{"compound": "YSb2", "space_group": "Cmce", "system": "121Sb Mössbauer spectrum", "method": "r²SCAN+rVV10", "average isomer shift relative to InSb [mm/s]": -0.43}
{"compound": "Pd3InSb8", "space_group": "R-3, rhombohedral", "system": "121Sb Mössbauer spectrum", "method": "r²SCAN+rVV10", "average isomer shift relative to InSb [mm/s]": -1.36}
{"compound": "Co7Sb2O12", "space_group": "C2, monoclinic", "system": "121Sb Mössbauer spectrum", "method": "r²SCAN", "average isomer shift relative to InSb [mm/s]": 6.61}
{"compound": "La2Pd4SnSb3", "space_group": "P-4m2, tetragonal", "system": "121Sb Mössbauer spectrum", "method": "r²SCAN", "average isomer shift relative to InSb [mm/s]": 1.30}
{"compound": "MgV2Co3Sb3", "space_group": "Cc", "system": "121Sb Mössbauer spectrum", "method": "r²SCAN", "average isomer shift relative to InSb [mm/s]": 2.86}
{"compound": "Ti2AlSb3", "space_group": "P-4m2, tetragonal", "system": "121Sb Mössbauer spectrum", "method": "r²SCAN", "average isomer shift relative to InSb [mm/s]": 0.52}
{"compound": "La2Pt4BiSb3", "space_group": "P-4m2, tetragonal", "system": "121Sb Mössbauer spectrum", "method": "r²SCAN", "average isomer shift relative to InSb [mm/s]": 1.23}
{"compound": "Y4GeSb2Se", "space_group": "P2/m, monoclinic", "system": "121Sb Mössbauer spectrum", "method": "r²SCAN+rVV10", "average isomer shift relative to InSb [mm/s]": 1.45}